Computed values

r2SCAN+rVV10 run on NpCl3F (space group #12) finished: mean net atomic charge of Np from Bader analysis = 2.44 e, mean net atomic charge of Cl from Bader analysis = -0.60 e, mean net atomic charge of F from Bader analysis = -0.63 e
r2SCAN run on La3Hg2 (space group #139) finished: intraband plasma frequency = 3.38 eV, Fermi-surface rms average of vF = 3.92 ×10⁵ m/s, ρλ = 18.2 ×10⁻¹⁶ Ω m², smallest principal plasma frequency = 2.23 eV, ωp,max = 3.83 eV, ρλ product along the best axis = 14.6 ×10⁻¹⁶ Ω m²
r2SCAN run on NaLi2PdF8 (space group #10) finished: formation energy from the elements = -2.20 eV/atom
r2SCAN run on Ba3Au4Sn2 (space group C2/m) finished: total ms (with SOC) = 0.44 μB per formula unit
r2SCAN run on ZrCo2B2 (space group #11) finished: worst-axis resistivity scaling figure of merit ρ0 × λ = 29.1 ×10⁻¹⁶ Ω m²
r2SCAN run on Cr2Ni6Pd (space group C2/m) finished: shear modulus μ = 91.0 GPa, Young's modulus (Y) = 235 GPa, Poisson's ratio ν = 0.29, ρ_calc = 9.05 g/cm3, bulk modulus −V(∂P/∂V) = 189 GPa, Ranganathan–Ostoja-Starzewski anisotropy index = 0.95
r2SCAN+rVV10 run on In4Sb3Se (space group #121) finished: compression modulus = 42 GPa
r2SCAN run on Na4Pa3TaN8 (space group #166) finished: nitrogen 2p occupation number per atom = 4.0, mean energy of the filled nitrogen 2p states measured from the valence band edge = -2.21 eV
r2SCAN+rVV10 run on CaLa5S6 (space group #12) finished: elastic tensor component C46 = 28.9 GPa
r2SCAN+U run on BaIn2CrF8 (space group #2) finished: electron density-of-states effective mass = 0.72 m_e, NC (300 K) = 1.5e+19 cm^-3, energy separation to the next conduction band of the same spin = 0.86 eV, energy separation to the opposite-spin conduction band minimum = 0.03 eV, valence-band hole effective mass = 16 m_e, m*_DOS,h = 7.7 m_e
r2SCAN+U run on WP4O12 (space group #15) finished: tungsten 5d occupation number per atom = 3.5, mean energy of the filled tungsten 5d states measured from the valence band edge = -3.94 eV, phosphorus 3p occupation number per atom = 1.0, mean energy of the filled phosphorus 3p states measured from the valence band edge = -6.96 eV, oxygen 2p occupation number per atom = 4.8, mean energy of the filled oxygen 2p states measured from the valence band edge = -4.54 eV
r2SCAN run on Ca2LaAg2Al7 (space group #166) finished: average volume per atom = 20.5 Å³/atom
r2SCAN run on orthorhombic BeSiN2 (space group Pna21) finished: c-axis hole mass mh,c = 1.0 m_e, mh* (∥ b) = 2.2 m_e, hole effective mass along a = 2.6 m_e
r2SCAN run on Y2Mn3Al (space group #166) finished: electric field gradient Vzz at Al = 0.29 ×10²¹ V/m², aluminum electric field gradient (EFG) asymmetry parameter = 0.67, magnitude of the Al quadrupole coupling constant = 1.01 MHz, highest Al NQR frequency = 0.283 MHz
r2SCAN+rVV10 run on Ba3U2SnS9 (space group #164) finished: average atomic basin volume of barium from Bader analysis = 29.7 Å³, average atomic basin volume of uranium from Bader analysis = 17.9 Å³, average atomic basin volume of tin from Bader analysis = 15.5 Å³, average atomic basin volume of sulfur from Bader analysis = 30.4 Å³
r2SCAN run on Ti3Ag2In3 (space group #71) finished: mean net atomic charge of Ti from Bader analysis = 0.94 e, mean net atomic charge of Ag from Bader analysis = -0.60 e, mean net atomic charge of In from Bader analysis = -0.54 e
r2SCAN run on Ca2HgOsO6 (space group R3) finished: average volume per atom = 14.5 Å³/atom
r2SCAN+rVV10 run on BaGeSiS4 (space group #11) finished: conduction-band effective mass along b = 0.48 m_e, electron effective mass at 32° from the normal to the ab plane = 1.5 m_e, conduction-band effective mass at 32° from the a axis = 2.5 m_e
r2SCAN run on Mg6Cu2Zn (space group #71) finished: mean net atomic charge of Mg from Bader analysis = 1.37 e, mean net atomic charge of Cu from Bader analysis = -2.82 e, mean net atomic charge of Zn from Bader analysis = -2.60 e
r2SCAN run on CaMnCuC (space group P4/nmm) finished: electric field gradient Vzz at Ca = -4.11 ×10²¹ V/m², calcium electric field gradient (EFG) asymmetry parameter = 0.00, magnitude of the Ca quadrupole coupling constant = 4.05 MHz, highest Ca NQR frequency = 0.869 MHz, electric field gradient Vzz at Mn = 5.94 ×10²¹ V/m², manganese electric field gradient (EFG) asymmetry parameter = 0.00
r2SCAN run on Ca4AgBi (space group #15) finished: worst-axis resistivity scaling figure of merit ρ0 × λ = 63.3 ×10⁻¹⁶ Ω m², current spin polarization = -30 %
r2SCAN run on Ba2Zn5Si3 (space group #99) finished: average atomic basin volume of barium from Bader analysis = 24.8 Å³, average atomic basin volume of zinc from Bader analysis = 17.7 Å³, average atomic basin volume of silicon from Bader analysis = 23.0 Å³
r2SCAN run on HoNiGe (space group #62) finished: holmium 5d occupation number per atom = 2.2, mean energy of the filled holmium 5d states measured from the Fermi level = -2.70 eV, nickel 3d occupation number per atom = 8.8, mean energy of the filled nickel 3d states measured from the Fermi level = -1.86 eV, germanium 4s occupation number per atom = 1.3, mean energy of the filled germanium 4s states measured from the Fermi level = -8.98 eV
HSE06 run on K2LiBe2F7 (space group P-421m) finished: theoretical direct gap Eg^dir = 9.64 eV, theoretical electronic band gap Eg with SOC included = 9.50 eV